Computed values

When Ti2HfCN2 (Immm) is calculated with DFT (PBEsol), the largest N–ligand distance in the first coordination shell is 2.196 Å. When TaNb2N3 (Amm2) is calculated with DFT (PBEsol), the largest N–ligand distance in the first coordination shell is 2.232 Å. When orthorhombic MgSiN2 (Pna21) (+0.5% biaxial strain in the (010) plane) is calculated with DFT (PBE), the largest N–ligand distance in the first coordination shell is 1.774 Å and the out-of-plane strain ε⊥ for the (010) orientation is -0.405 %. We ran DFT-LDA on WMo6CrN8 (Pm) (ε_biax = +1% in the (001) plane) and found that its largest N–ligand distance in the first coordination shell is 2.212 Å and its out-of-plane strain ε⊥ for the (001) orientation is -0.542 %. We ran r2SCAN meta-GGA on ordered Sc1.5Al1.5YN4 (Cm) (ε_biax = -0.8% in the (010) plane) and found that its largest N–ligand distance in the first coordination shell is 2.382 Å and its out-of-plane strain ε⊥ for the (010) orientation is 0.608 %. When InGa2Al3N6 (Cm) (at 4 GPa) is calculated with DFT (PBE), the largest N–ligand distance in the first coordination shell is 2.120 Å and the ΔV/V0 is -2.206 %. When ordered Ta0.5Nb0.5N (Amm2) (uniaxially strained by -1% along [100]) is calculated with r2SCAN meta-GGA, the largest N–ligand distance in the first coordination shell is 2.226 Å and the mean strain normal to the load axis is 0.195 %. When ordered Hf0.5Zr0.5N (C2/m) (uniaxially strained by +1% along [100]) is calculated with DFT (PBE), the largest N–ligand distance in the first coordination shell is 2.327 Å and the mean strain normal to the load axis is -0.286 %. We ran DFT (PBEsol) on ordered Ga0.25Al0.75N (Pm) (ε_biax = +2% in the (010) plane) and found that its largest N–ligand distance in the first coordination shell is 1.984 Å and its out-of-plane strain ε⊥ for the (010) orientation is -1.131 %. We ran r2SCAN+D3(BJ) on AlBN2 (Pmm2) and found that its largest N–ligand distance in the first coordination shell is 1.745 Å. When ordered Si2.5Ge0.5N4 (Pm) (uniaxially strained by +1.2% along [010]) is calculated with DFT (PBEsol), the largest N–ligand distance in the first coordination shell is 1.835 Å and the mean strain normal to the load axis is -0.232 %. We ran r2SCAN meta-GGA on ordered Sc0.75Al0.25N (Pmmm) (ε_biax = +1.5% in the (100) plane) and found that its largest N–ligand distance in the first coordination shell is 2.287 Å and its out-of-plane strain ε⊥ for the (100) orientation is -0.590 %. When orthorhombic magnesium germanium nitride (Pna21) is calculated with DFT-LDA, the largest N–ligand distance in the first coordination shell is 2.085 Å. When ordered Hf0.75Zr0.25N (Cmmm) (ε_biax = +1.5% in the (001) plane) is calculated with DFT (PBEsol), the largest N–ligand distance in the first coordination shell is 2.321 Å and the out-of-plane strain ε⊥ for the (001) orientation is -1.041 %. When Ta3Nb3CN5 (Cm) (ε_biax = -0.8% in the (001) plane) is calculated with DFT (PBEsol), the largest N–ligand distance in the first coordination shell is 2.222 Å and the out-of-plane strain ε⊥ for the (001) orientation is 0.538 %. When gamma-P3N5 (Imm2) (+2.4% biaxial strain in the (001) plane) is calculated with DFT (PBEsol), the largest N–ligand distance in the first coordination shell is 1.775 Å and the out-of-plane strain ε⊥ for the (001) orientation is -0.760 %. We ran PBE+D3(BJ) on InVN2Cl2 (Cm) (ε_biax = -2% in the (100) plane) and found that its largest N–ligand distance in the first coordination shell is 2.123 Å and its out-of-plane strain ε⊥ for the (100) orientation is 1.478 %. We ran DFT (PBE) on VNCl (Cmmm) (at 6 gigapascals) and found that its largest N–ligand distance in the first coordination shell is 1.951 Å and its ΔV/V0 is -4.496 %.